DFT results

PET-OMat-S (machine-learned potential) predicts that Hf3IrPdIn3 (P-6) ((11-20) in-plane biaxial strain of +1%) has an energy relative to the unstrained structure of 2.103 meV/atom and an average in-plane normal stress (+ tensile, − compressive) of 1.630 GPa.